monoclinic yttrium pentaphosphide in P21/m, monoclinic was studied in HSE12s, where its theoretical band gap equals 0.65 eV. A neutral Te vacancy (site 1 of 5) in TiMo3Se3Te5 in P1 (24-atom cell) was studied in r²SCAN, where its density of states within about 0.4 eV of the Fermi level equals 0.476 states/eV per atom. Within r²SCAN, Ge substituting for In in Hf4ZnInC2 in P-6m2 (1 in 4) is found to have a substitution energy of -0.15 eV. Within HSE06, lead substituting for silver in tetragonal CsAgO in I4/mmm, tetragonal (substituted fraction x = 1/12) is found to have a substitution energy of 0.45 eV. Within HSE06, hafnium substituting for zirconium in rhombohedral Mg3Zr2 in R-3m, rhombohedral (substituted fraction x = 1/14) is found to have a density of states within about 0.4 eV of the Fermi level of 0.516 states/eV per atom. Within r²SCAN+SOC, a neutral vacancy on the nitrogen sublattice (next to 3 Nb and 3 Zr) in hexagonal HfZrNbN3 in P-6m2, hexagonal (48-atom supercell, referenced to the pure elements) (remark: doubtful: it includes the strain energy of another functional's geometry) is found to have a formation energy of 3.45 eV. the tetragonal AgHg2AlS4(100) surface in I-42m, tetragonal (14.4 Å thick) was studied in r²SCAN+SOC (remark: doubtful: it includes the strain energy of another functional's geometry), where its surface energy equals 0.39 J/m2. Ni substituting for Fe in Sr2FeNbO6 in Fm-3m (1 in 4) was studied in r²SCAN+rVV10 (remark: not the ground state), where its net spin moment of the cell equals 16 μB and its largest spin moment on one atom equals 3.954 μB. Within r²SCAN, CrFe3Ir4 in I4/mmm (remark: doubtful) is found to have a net magnetic moment of 0.83 μB/atom. tetragonal PdAuSn in I4mm, tetragonal was studied in MACE-MPA-0 (machine-learned potential), where its volume equals 18.9 Å³/atom. Neutral aluminum on the ruthenium site in rhombohedral LaRuPd2Al4 in R-3m, rhombohedral (periodic cell with 32 atoms) was studied in PBEsol, where its density of states within about 0.4 eV of the Fermi level equals 0.452 states/eV per atom. orthorhombic MoRu6Al5 in Immm, orthorhombic was studied in PET-OMAD-S (machine-learned potential), where its shear modulus (Hill average) equals 105.6 GPa, its Young's modulus (Hill average) equals 272.5 GPa, its Poisson's ratio (Hill average) equals 0.291, its longitudinal speed of sound in a polycrystal equals 6.425 km/s, its transverse speed of sound in a polycrystal equals 3.491 km/s and its elastic Debye temperature equals 488.5 K. Within LDA, triclinic Zr2SO3I4 in P1, triclinic is found to have a theoretical band gap of 1.87 eV. the tetragonal Sc3Co2Pd(110) surface in P4/mmm, tetragonal (8.9 Å thick) was studied in r²SCAN+rVV10, where its density of states within about 0.2 eV of the Fermi level equals 0.558 states/eV per atom, its spin polarisation near the Fermi level equals 3.73 % and its largest spin moment on one atom equals 1.423 μB. Within PBEsol, tetragonal CuInSn in P42/mmc, tetragonal is found to have a bulk modulus of 73 GPa. Iridium substituting for ruthenium in tetragonal MoRu4Al3 in I4/mmm, tetragonal (substituted fraction x = 1/16) was studied in PBEsol, where its substitution energy equals -0.55 eV. Within PBEsol, orthorhombic RbNa2Bi in Pmmn, orthorhombic is found to have a volume of 37.6 Å³/atom. Indium substituting for gadolinium (site 1 of 2) in cubic gadolinium(III) oxide in Ia-3, cubic (substituted fraction x = 1/16) was studied in HSE06, where its theoretical widest gap near the Fermi level equals 4.623 eV, its theoretical gap between filled and empty levels equals 4.623 eV, its net spin moment of the cell equals 105 μB and its largest spin moment on one atom equals 6.928 μB. As measured, undoped Gd2O3 (cubic, Ia-3) has a band gap of 5.4 eV. A neutral vacancy on the antimony sublattice (site 4 of 5) in triclinic In7P2Sb5 in P1, triclinic (28-atom supercell, referenced to the pure elements) was studied in r²SCAN+D3(BJ)-ATM, where its formation energy equals 2.44 eV. orthorhombic WAu2 in Cmcm, orthorhombic was studied in PBEsol, where its density of states within about 0.4 eV of the Fermi level equals 0.740 states/eV per atom. Molybdenum substituting for niobium in orthorhombic Nb2Pd in Fmmm, orthorhombic (substituted fraction x = 1/18) was studied in r²SCAN+SOC (remark: doubtful: it includes the strain energy of another functional's geometry), where its substitution energy equals 0.18 eV. cubic Ac2VAlO6 in Fm-3m, cubic was studied in HSE06, where its largest spin moment on one atom equals 1.817 μB. Within HSEsol, the orthorhombic Mn2HfWO8(010) surface in Cmmm, orthorhombic (7.0 Å thick) (remark: not the ground state) is found to have an ionization energy of 7.95 eV. Within r²SCAN, monoclinic AuAgC4N4 in P2/c, monoclinic is found to have a lattice constant a of 6.073 Å, a lattice constant b of 5.244 Å and a lattice constant c of 13.07 Å. the cubic CaZnSn(110) surface in F-43m, cubic (7.0 Å thick) was studied in r²SCAN, where its surface energy equals 0.85 J/m2. Scandium substituting for calcium in B1 calcia (6.25% Sc doping) was studied in r²SCAN, where its lattice constant a equals 4.767 Å, its mean distance from the doped site to its 6 nearest neighbours equals 2.241 Å and its change in volume per atom equals -1.714 %. Gallium substituting for zinc in cubic Zn4P6N12O in I-43m, cubic (substituted fraction x = 1/8) was studied in r²SCAN, where its theoretical widest gap near the Fermi level equals 1.700 eV and its theoretical gap between filled and empty levels equals 1.073 eV. the tetragonal RbLiWO4(100) surface in I-4, tetragonal (5.8 Å thick) was studied in PBEsol, where its surface energy equals 0.24 J/m2. Within GAM, the tetragonal Cs2SnBr4I2(100) surface in I4/mmm, tetragonal (7.9 Å thick) is found to have an ionization energy of 6.17 eV. Within PBEsol+DMFT, orthorhombic RuCo2Ni3Al6 in Pmm2, orthorhombic is found to have a largest lasting moment of a d shell in the paramagnet of 0.301 μB, a largest instantaneous moment of a d shell of 1.343 μB and a mass enhancement of the quasiparticles of 1.346. Within PBEsol, K4HClBr2 in P2/m is found to have a volume of 30.8 Å³/atom. Within GW (G0W0@r²SCAN), Se substituting for S in Zn3STe2 in P63mc (1 in 8) is found to have a theoretical widest gap near the Fermi level of 1.547 eV and a theoretical gap between filled and empty levels of 1.547 eV.